near-interfacial H_i defect in an a-ZrO2/a-SiO2 stack, on the a-SiO2 side, 1.3 Å from interface 1, bonds: 1 O at charge +1, 1 Si at charge -1 by HSE06 (remark: one site in one model; one charge is only metastable; the H stays a proton, with its electrons on the stack's own atoms; this method missed its lab check; includes rebonding) => energy of the vertical 0 → +1 charge transition level measured from the valence band edge of amorphous ZrO2 1.32 eV, energy gained by relaxing the defect in charge state +1 from the geometry of charge state 0 3.90 eV, offset ΔQ of the potential energy minima in the configuration coordinate diagram, +1/0 11.3 amu^½ Å